compound & theory & new Ga–H bond length in the first product [angstrom] & first-product Mayer bond order for the newly created Ga–H bond & partial atomic charge (Hirshfeld) on Ga in product 1 [e] & Al-C distance (new bond, second product) [angstrom] & Mayer bond order between the newly bonded Al and C atoms in the second product & q$_{Hirshfeld}$(Al) in product 2 [e] \\
\hline
gas-phase ligand exchange between GaH(CH$_3$)$_2$ and AlH$_3$ to form GaH$_2$(CH$_3$) and AlH$_2$(CH$_3$) & ωB97X-D3(BJ) & 1.57 & 0.95 & 0.43 & 1.95 & 1.07 & 0.52 \\